{"formula": "La2Pd2Sn", "sg": "P4/mbm", "case": "(100) surface, 11.7 Å film", "xc": "HSE06", "remark": "doubtful: it includes the strain energy of another functional's geometry", "surface energy per unit area [J m⁻²]": 1.1}
{"formula": "orthorhombic TiSiGe", "sg": "Fdd2, No. 43", "case": "(010) surface plane, film thickness 8.6 Å", "xc": "r²SCAN", "surface energy per unit area [J m⁻²]": 1.8}
{"formula": "trigonal Pt2ScLaGe2", "sg": "P-3m1, No. 164", "case": "(10-10) surface plane, film thickness 15.1 Å", "xc": "PBEsol", "surface energy per unit area [J m⁻²]": 1.8}
{"formula": "tetragonal ordered Cs0.5Li0.5Cl", "sg": "P4/nmm, No. 129", "case": "(001) surface plane, film thickness 9.4 Å", "xc": "MS2", "remark": "doubtful: it includes the strain energy of another functional's geometry", "surface energy per unit area [J m⁻²]": 0.1}
{"formula": "hexagonal InSc4C2S", "sg": "P-6m2, No. 187", "case": "(11-20) surface plane, film thickness 8.4 Å", "xc": "vdW-DF3-opt1", "remark": "doubtful: it includes the strain energy of another functional's geometry", "surface energy per unit area [J m⁻²]": 1.7}
{"formula": "monoclinic SnPb4SSe4", "sg": "C2/m, No. 12", "case": "(010) surface plane, film thickness 6.4 Å", "xc": "r²SCAN", "surface energy per unit area [J m⁻²]": 0.5}
{"formula": "Sc2RuCo", "sg": "Fm-3m", "case": "(110) surface, 6.6 Å film", "xc": "PBEsol", "surface energy per unit area [J m⁻²]": 2.1}
{"formula": "orthorhombic CdTe", "sg": "Pnma, No. 62", "case": "(110) surface plane, film thickness 7.9 Å", "xc": "r²SCAN", "surface energy per unit area [J m⁻²]": 0.2}